When a free-standing (111) film of 5 cation layers cut from polar orthorhombic (Pca21) Hf0.5Zr0.5O2 (polar axis c, Hf and Zr in alternate planes, with 1 × (O added as a peroxide) on each face per 45 Å² cell) is calculated with r2SCAN+rVV10 (remark: not checked against measurements), the relative change in interlayer spacing from the bulk value for cation layers 1 and 2 (layer 1 at the positive face of the polarisation) is 1.3 %, the relative change in interlayer spacing from the bulk value for cation layers 2 and 3 (layer 1 at the positive face of the polarisation) is 0.5 %, the relative change in interlayer spacing from the bulk value for cation layers 3 and 4 (layer 1 at the positive face of the polarisation) is 0.5 % and the relative change in interlayer spacing from the bulk value for cation layers 4 and 5 (layer 1 at the positive face of the polarisation) is 0.8 %. When a free-standing HfO2 slab (parent phase: polar orthorhombic Pca21, orientation: (111), cation layers: 5) (polarization along c, 1 F⁻ adsorbed on the positive surface and 1 H⁺ on the negative surface per 45 Å² cell) is calculated with r2SCAN+rVV10 (remark: not checked against measurements), the relative change in interlayer spacing from the bulk value for cation layers 1 and 2 (layer 1 at the positive face of the polarisation) is 0.1 %, the relative change in interlayer spacing from the bulk value for cation layers 2 and 3 (layer 1 at the positive face of the polarisation) is -0.1 %, the relative change in interlayer spacing from the bulk value for cation layers 3 and 4 (layer 1 at the positive face of the polarisation) is 0.1 % and the relative change in interlayer spacing from the bulk value for cation layers 4 and 5 (layer 1 at the positive face of the polarisation) is -0.4 %. When a free-standing ZrO2 slab (parent phase: polar orthorhombic Pca21, orientation: (011), cation layers: 8) (polar axis: c, cell area: 38 Å², adsorbed H2O: 4 per face, H⁺ moved from positive to negative face: 1) is calculated with r2SCAN+rVV10 (remark: not checked against measurements), the relative change in interlayer spacing from the bulk value for cation layers 1 and 2 (layer 1 at the positive face of the polarisation) is -7.3 %, the relative change in interlayer spacing from the bulk value for cation layers 2 and 3 (layer 1 at the positive face of the polarisation) is 3.4 %, the relative change in interlayer spacing from the bulk value for cation layers 3 and 4 (layer 1 at the positive face of the polarisation) is -1.2 %, the relative change in interlayer spacing from the bulk value for cation layers 4 and 5 (layer 1 at the positive face of the polarisation) is 0.4 %, the relative change in interlayer spacing from the bulk value for cation layers 5 and 6 (layer 1 at the positive face of the polarisation) is -0.3 % and the relative change in interlayer spacing from the bulk value for cation layers 6 and 7 (layer 1 at the positive face of the polarisation) is 0.7 %.